Calculations on orthorhombic Zn2Cd2Se2STe in Pmm2 with GLLB-SC (remark: doubtful) yield a direction-averaged hole mass m_h (harmonic mean) of 0.490 m0.

With PBE, we obtain for a thin film exposing the (11-20) face of WN (t ≈ 7 Å, outermost W atoms replaced with Ta) a mean density of states in a window of roughly ±0.2 eV centred on E_F of 0.492 states/eV per atom.